Relaxed structures from a DFT study of the aqueous cleavage of the Ge-Si bond of Ge(OH)F2-SiH3 (a cluster model of SiGe) by HF; 3 further explicit waters

They can include metastable forms and fragments. Learned potentials proposed many of the starting structures.

The reactants' complex (3 F, 1 Ge, 11 H, 4 O and 1 Si atoms, singlet), relaxed in B3LYP-D4 in a continuum of water:
20
pbc="F F F"
O 1.1 0.133 0.986
Ge 0.017 1.526 0.859
F -1.637 0.853 1.042
F 0.183 2.245 2.47
Si 0.12 3.067 -0.98
F -0.791 -2.006 -1.887
O -1.857 -1.852 0.256
O 1.644 -0.859 -1.42
O 0.074 -2.192 2.089
H 0.529 -1.37 1.791
H -0.128 2.247 -2.184
H 1.48 3.644 -0.95
H -0.938 4.068 -0.736
H -1.262 -1.939 -0.962
H -1.174 -2.106 0.939
H 1.807 -0.157 -2.069
H 1.347 -0.226 0.08
H 0.791 -1.265 -1.688
H -2.015 -0.905 0.437
H 0.71 -2.907 1.929

The products' complex (3 F, 1 Ge, 11 H, 4 O and 1 Si atoms, singlet), relaxed in B3LYP-D4 in a continuum of water:
20
pbc="F F F"
O 0.045 0.448 1.882
Ge 1.701 0.434 1.143
F 3.085 0.946 2.135
F 1.919 -1.264 1.754
Si -1.652 1.52 -1.624
F 1.508 2.17 0.585
O -0.008 -1.95 -1.096
O -1.409 -1.408 0.88
O 1.963 -0.151 -0.538
H -0.388 1.306 1.732
H -2.451 0.311 -1.938
H -1.715 1.792 -0.168
H -2.207 2.682 -2.363
H -1.474 -2.163 1.492
H 0.772 -1.346 -0.983
H 0.351 -2.852 -1.077
H -0.821 -1.704 0.031
H -0.874 -0.665 1.351
H -0.243 1.305 -2.032
H 1.9 0.588 -1.166

An intermediate (3 F, 1 Ge, 11 H, 4 O and 1 Si atoms, singlet), relaxed in B3LYP-D4 in a continuum of water:
20
pbc="F F F"
O 0.695 1.331 0.512
Ge 1.322 -0.195 -0.271
F 2.669 -0.293 1.03
F 0.538 -1.632 0.505
Si 2.721 -0.43 -2.195
F -0.215 -0.115 -1.424
O -1.701 1.117 1.44
O -2.71 0.541 -0.831
O -1.339 -1.205 2.483
H 1.31 1.61 1.212
H 4.14 -0.54 -1.789
H 2.279 -1.654 -2.905
H 2.505 0.767 -3.041
H -1.822 0.292 -1.189
H -0.744 1.28 1.114
H -1.649 0.209 1.914
H -3.006 1.298 -1.361
H -2.224 0.947 0.568
H -2.091 -1.813 2.397
H -0.676 -1.516 1.83

The products' complex (3 F, 1 Ge, 11 H, 4 O and 1 Si atoms, singlet), relaxed in B3LYP-D4 in a continuum of water:
20
pbc="F F F"
O -1.702 0.498 2.026
Ge -0.871 -0.159 0.483
F 0.654 0.507 1.166
F -0.244 -1.806 0.61
Si 1.399 -2.532 -2.166
F -2.504 -0.796 0.019
O -0.666 0.781 -1.012
O -0.833 2.341 3.424
O 1.779 1.639 -2.06
H -1.302 1.3 2.618
H 2.123 -2.823 -3.43
H 0 -2.162 -2.484
H 1.42 -3.74 -1.307
H -2.676 0.5 2.029
H 0.927 1.319 -1.692
H -1.39 0.622 -1.641
H -0.139 2.026 4.028
H -0.408 3.025 2.878
H 2.362 0.867 -2.018
H 2.072 -1.407 -1.472

An intermediate (3 F, 1 Ge, 11 H, 4 O and 1 Si atoms, singlet), relaxed in B3LYP-D4 in a continuum of water:
20
pbc="F F F"
O -0.397 -0.48 -1.118
Ge 0.496 -1.325 0.536
F 1.508 -2.159 1.838
F 0.862 -2.65 -0.595
Si -1.428 -1.034 1.937
F 1.783 -0.081 0.348
O 1.081 -0.45 -3.329
O 0.807 2.449 1.141
O -1.232 1.963 -0.613
H -2.091 1.946 -0.164
H -2.538 -0.468 1.143
H -0.995 -0.113 3.012
H -1.756 -2.373 2.473
H 1.233 -1.354 -3.649
H 0.169 -0.463 -1.946
H 1.97 -0.099 -3.159
H 1.282 1.617 0.956
H -0.739 0.458 -0.967
H -0.576 2.225 0.08
H 0.56 2.39 2.077
